With r2SCAN+rVV10, we obtain for the reaction [C8H18O3P]* + Mo(CO)6 → [C8H18O3P]Mo(CO)5* + CO at a full inhibitor layer of octylphosphonic acid (bound by OctPO3H2 + NH2* → PC8H18O3* + NH3; 4.3 per nm²), less one molecule per cell, on amorphous Si3N4 with 4.3 NH2 and 4.3 NH per nm² (1.16 nm² cell) (remark: one patch of a glass that a learned potential made; the reference layer relaxed to a lower form; the slab has a lower form) an interatomic distance between the reacting molybdenum and oxygen atoms at the transition state of 3.00 Å and an interatomic distance between the reacting molybdenum and carbon atoms at the transition state of 2.89 Å.
Calculations on the reaction SiMe2(nOct)(NMe2) → SiMe2(nOct)* + NMe2* (SiMe2(nOct)(NMe2) = (dimethylamino)dimethyl(octyl)silane) on bare TiN(100) (1.78 nm² cell, gas at 10 Pa) with transition-state theory on r2SCAN+rVV10 (remark: this method missed its lab check on sticking probabilities; crowded by its periodic images; the product can fall back, so it assumes a further step that takes 1 s; with estimated vibrations) yield a log10(r<sub>net</sub> / s⁻¹) per site at 150 °C, competing reactions neglected of -6.7, a log10(r<sub>net</sub> / s⁻¹) per site at 250 °C, competing reactions neglected of -5.4, a log10(r<sub>net</sub> / s⁻¹) per site at 350 °C, competing reactions neglected of -6.8 and a log10(r<sub>net</sub> / s⁻¹) per site at 450 °C, competing reactions neglected of -8.1.
Calculations on the reaction [C2H3O2]* + Ru(acac)3 → acac* + [C2H3O2]Ru(acac)2* (Ru(acac)3 = tris(acetylacetonato)ruthenium) at a full inhibitor layer of acetic acid (bound by AcOH → C2H3O2* + ½ H2; 7.6 per nm²) on clean (0001) surface of ruthenium (slab cell with a surface area of 1.57 nm²) with optB88-vdW//r2SCAN+rVV10 (remark: not checked against measurements; a structure isn't fully relaxed; a surface atom is drawn up, over an unknown barrier; from a constrained structure, not a true saddle) yield a TS energy relative to separated reactants of 5.06 eV and an energy barrier with respect to the adsorbed state of 5.93 eV.
With transition-state theory on rev-vdW-DF2//r2SCAN+rVV10, we obtain for bis(ethylcyclopentadienyl)ruthenium adsorbed on a full inhibitor layer of butanethiol (bound by BuSH + OH* → C4H9S* + H2O; 4.1 per nm²), less one molecule per cell, on Mo native oxide, modeled as a-MoO<sub>3</sub> with 4.1 OH/nm² (10 Pa gas pressure, 1.46 nm² cell) (remark: not checked against measurements; one patch of a glass that a learned potential made; with estimated vibrations) a log10(equilibrium coverage) of the molecularly adsorbed species at 250 °C, as a fraction of sites and with reactions neglected of -6.6.